Calculated properties

AlMoB MAB phase (Cmcm) was studied in DFT (r2SCAN), where its density equals 6.39 g/cm³, its energy above competing phases equals -44 meV/atom and its states at Fermi level equals 0.22 per eV per atom. Experiment gives AlMoB (Cmcm) a density of 6.373 g/cm³.
Within r2SCAN+rVV10, HgCs$_{2}$SiTe$_{4}$ (I-42m) is found to have a density of 5.56 g/cm³, an energy above competing phases of 6 meV/atom and a cohesive energy of 2.82 eV/atom.
Within DFT (r2SCAN), SnInBr$_{3}$ (R3c) is found to have a density of 4.18 g/cm³, an energy above competing phases of 35 meV/atom and a cohesive energy of 2.71 eV/atom.
Within DFT (r2SCAN), V$_{3}$TiC$_{4}$ (Pm-3m) (non-spin-polarized) is found to have a density of 5.62 g/cm³, a cohesive energy of 6.78 eV/atom and a states at Fermi level of 0.492 per eV per atom.
Within DFT (r2SCAN), Ga$_{2}$TeSe$_{2}$ (Cc) is found to have a density of 5.17 g/cm³, an energy above competing phases of 41 meV/atom and a cohesive energy of 3.18 eV/atom.
Within DFT (r2SCAN), ZnAu$_{3}$Ba$_{3}$ (C2/m) is found to have a density of 8.07 g/cm³, an energy above competing phases of 13 meV/atom, a cohesive energy of 3.24 eV/atom and a states at Fermi level of 0.66 per eV per atom.
La4Pt3 (R-3c) was studied in DFT (r2SCAN), where its density equals 9.70 g/cm³, its energy above competing phases equals -6 meV/atom, its cohesive energy equals 5.81 eV/atom and its states at Fermi level equals 0.82 per eV per atom.
gallium tantalate (GaTaO$_{4}$) (Pnc2) was studied in DFT (r2SCAN), where its density equals 8.19 g/cm³, its energy above competing phases equals 27 meV/atom and its cohesive energy equals 6.35 eV/atom.
ordered Mg$_{0.2}$Hg$_{0.8}$Se (I-4) was studied in r2SCAN+rVV10, where its density equals 7.15 g/cm³, its energy above competing phases equals 34 meV/atom and its cohesive energy equals 2.29 eV/atom.
HfTaV4 (F-43m) was studied in DFT (r2SCAN), where its density equals 10.03 g/cm³, its energy above competing phases equals 46 meV/atom, its cohesive energy equals 5.51 eV/atom and its states at Fermi level equals 1.48 per eV per atom.
1T-hafnium diselenide was studied in r2SCAN+rVV10, where its density equals 7.38 g/cm³, its energy above competing phases equals -212 meV/atom and its cohesive energy equals 5.58 eV/atom. As measured, it has a density of 7.46 g/cm³.
alpha-tantalum hemicarbide (P-3m1) (non-spin-polarized) was studied in DFT (r2SCAN), where its density equals 15.01 g/cm³, its cohesive energy equals 8.49 eV/atom and its states at Fermi level equals 0.209 per eV per atom. When Ta2C (P-3m1) is measured, the density is 15.04 g/cm³ (X-ray). When Ta2C (hexagonal) is measured, the cohesive energy is 8.58 eV per atom (atomization energy from thermochemical data at 298 K).